Formula, Symmetry, Theory, Lowest optical-branch frequency at the BZ center (negative for an imaginary mode) [cm⁻¹]
monoclinic Hf2N2O, C2/m, SevenNet-l3i5 (machine-learned potential), 83.75